DFT results

crystal; symmetry; system; theory; remark; result
MoP; P-6m2, #187; diffusion of interstitial copper; RPBE on r2SCAN geometries; not checked against measurements; "energy barrier for migration parallel to [001] 1.88 eV; activation energy for migration in three dimensions 2.43 eV; dissolution energy of Cu at the rate-limiting saddle point (reference: bulk copper) 5.20 eV"
CuAl2; I4/mcm, #140; molybdenum diffusion via vacancies, Al-site substitutional–vacancy pair, vacancy also on the Al site; r2SCAN; "not checked against measurements; activation energies built on it missed their lab check"; "in-plane migration barrier, (110) plane 1.46 eV; upper bound on the barrier to 3D long-range migration, E_m 2.77 eV; highest saddle-point energy for solute jumps, relative to the most stable solute–vacancy pair 1.46 eV"
CaF2-type CoSi2; -; cobalt-vacancy-assisted migration of cobalt-site molybdenum, path: the lowest for long-range travel; RPBE; not checked against measurements; "barrier height for migration 2.35 eV; volume of migration, defined as +∂E_m/∂p 5.5 Å³; minimum ∂E_m/∂ε_biax over orientations, (001) plane, tensile strain positive -147 meV/%; rate of change of the diffusion barrier with equibiaxial tensile strain in the (001) plane, highest value over orientations 84 meV/%; minimum strain derivative of the migration barrier over orientations, uniaxial stress along [100] (tensile strain positive) -93 meV/%; highest change in migration barrier per unit tensile strain over all orientations, uniaxial stress along [100] 50 meV/%"
bixbyite In2O3; Ia-3, #206; diffusion of interstitial calcium, path: the lowest for long-range travel, charge +2; HSE06; not checked against measurements; "barrier height for migration 1.36 eV; volume of migration, defined as +∂E_m/∂p 6.3 Å³; minimum ∂E_m/∂ε_biax over orientations, (001) plane, tensile strain positive -155 meV/%; rate of change of the diffusion barrier with equibiaxial tensile strain in the (001) plane, highest value over orientations 21 meV/%; minimum strain derivative of the migration barrier over orientations, uniaxial stress along [110] (tensile strain positive) -135 meV/%; highest change in migration barrier per unit tensile strain over all orientations, uniaxial stress along [110] 61 meV/%"
V adatom on the Al-terminated D0_22-Al3V(101) surface; -; bulk-terminated, minimum-surface-energy termination; RPBE; "the same calculation in r2SCAN missed its lab check on pure metals' adatoms; its lowest form is V on Al's site plus Al adatom; uses lower magnetic states in which it wasn't relaxed; this ideal face wouldn't be stable in equilibrium"; "barrier height for migration along the [010] direction 1.23 eV; total activation energy of diffusion (E_form + E_mig) in the [010] direction, stoichiometric crystal at 300 °C 1.47 eV; E_TS − E(unreconstructed defect) for migration along [010] 0.70 eV"
diamond-cubic Ge; Fd-3m, #227; diffusion of interstitial aluminum, path: the lowest for long-range travel, charge +1; PBEsol; -; barrier height for migration 1.00 eV
Al3Ir; P63/mmc; interstitial Al; RPBE; "the same calculation in r2SCAN missed its lab check on diffusion in compounds; may depend on the cell's size; may not be converged with the cell's size; the crystal distorts easily, so it may depend on the cell"; "migration barrier in the basal plane 0.90 eV; E_m (⊥ c) from the lowest metastable minimum on the path 0.54 eV; migration barrier along c 1.57 eV; migration energy along c, referenced to the lowest-energy metastable state on the migration path 1.21 eV"
diffusion of the Ni vacancy along the (110) twin boundary in MnP-type NiSi; -; -; r2SCAN; not checked against measurements; "migration activation energy E_a,m parallel to [001] 1.82 eV; migration activation energy E_a,m parallel to [1-10] 1.82 eV; lowest-direction migration energy relative to bulk -0.30 eV; migration barrier in the easiest direction minus the bulk's, plus the segregation energy -0.74 eV"
the Si vacancy on Si/Zr-terminated C49 ZrSi2(001); -; ideal cut; PBEsol; "the same calculation in r2SCAN missed its lab check on pure metals' adatoms; a lower path may exist; this ideal face wouldn't be stable in equilibrium"; "activation energy for migration across [100] 2.68 eV; sum of formation and migration energies for diffusion across [100], stoichiometric composition at 300 °C 3.65 eV"
hexagonal close-packed Ti; -; titanium-vacancy-assisted migration of titanium-site ruthenium, path: the lowest for long-range travel; RPBE; -; barrier height for migration 0.64 eV
diffusion of the As interstitial or interstitialcy along the Σ5 (310)[001] symmetric tilt grain boundary in diamond-cubic Si; -; charge state 0; HSE06; not checked against measurements; "migration activation energy E_a,m parallel to [001] 0.88 eV; migration activation energy E_a,m parallel to [1-30] 0.75 eV; lowest-direction migration energy relative to bulk 0.57 eV; migration barrier in the easiest direction minus the bulk's, plus the segregation energy -0.95 eV"
NiAl; Pm-3m, #221; tantalum diffusion via vacancies, Ni-site substitutional–vacancy pair, vacancy also on the Ni site; r2SCAN; "not checked against measurements; an upper bound; activation energies built on it missed their lab check"; "activation energy for migration in three dimensions 2.83 eV; highest saddle-point energy for solute jumps, relative to the most stable solute–vacancy pair 1.60 eV"